First-principles data

DD-PBE0 on HSE06 geometries predicts that a complex of a missing Zr atom and substitutional W on the Hf site in ZrHfO4 in Pc, no. 7 (polar orthorhombic phase, Hf and Zr in alternate (001) planes, charge -3, spin 1/2, about C1 symmetry, nucleus: W with 7 O at 1.77 to 2.50 Å, part of the defect and with the most spin) (remark: transition-metal guests' couplings missed their lab check; the orbital term is left out, and may be large; the isotropic part lacks core polarization) has a dipolar hyperfine constant T(¹⁸³W) (A∥ = A_iso + 2T) of -33.3 MHz.